Simulation summary

BiGaO3 [Pmc21]
functional: r²SCAN
bandgap (r2SCAN, SOC not included): 3.01 eV

HfInCuSe₃ [Cmcm]
functional: r²SCAN
B_0: 39 GPa

ordered HfGa₁.₅Al₀.₅ [Cmmm]
functional: r²SCAN
average Bader volume of Hf: 15.6 Å³
average Bader volume of Ga: 19.0 Å³
average Bader volume of Al: 15.2 Å³

V5Ge2Si [I4/mcm]
functional: r²SCAN
average Bader charge of V: 0.76 e
average Bader charge of Ge: -1.31 e
average Bader charge of Si: -1.17 e

SrMgF4 [I41/a]
functional: r2SCAN shifted to the HSE06 gap
static refractive index n(0): 1.42
high-frequency relative permittivity: 2.00
index of refraction at 589 nm: 1.42
long-wavelength refractive-index anisotropy: 0.002
birefringence at 589 nm: 0.002
Abbe's number: 110

TiV6W [Amm2]
functional: r²SCAN
remark: metallic, and in good metals electrons carry most of the heat
B/G ratio: 2.84
longitudinal sound velocity: 5.44 km/s
transverse speed of sound: 2.66 km/s
mean sound speed: 2.99 km/s
Debye temperature: 367 K
glass limit of κ_lat: 1.0 W/m·K

PdC₄N₂H₆Br₂ [P2₁/c]
functional: r2SCAN+rVV10
m_e* (8° from [101]): 20 m₀
effective mass of electrons along the crystallographic b axis: 50 m₀

NiLuGe₂ [Cmcm]
functional: r²SCAN
B_0: 114 GPa